crystal & case & method & remark & E(0/-1) − E_V, with E_V of amorphous SiO2 [eV] & (0/-1) charge transition level below the CBM of amorphous SiO2 [eV] \\
\hline
H interstitial near the interface of SiO2 on the (0001) and (000-1) faces of 4H-SiC, model 3 & 1.7 Å into the 4H-SiC from interface 1, the Si face, (0001), of 4H-SiC against SiO2, bonded to 1 C at charge +1, bonded to 3 Si at charge -1 & DFT-HSE06 & one site in one model; a metastable level; this method missed its lab check & 3.96 & 3.51 \\